DFT results

With r2SCAN+SOC, we obtain for NaZr2AsTe2 (space group R-3m) (remark: doubtful: it includes the strain energy of another functional's geometry) a formation energy of -1.24 eV/atom.

Calculations on Mg3Zn3Se5O (space group R32) with MACE-MPA-0+D3(BJ) (machine-learned potential) yield a formation energy of -0.96 eV/atom.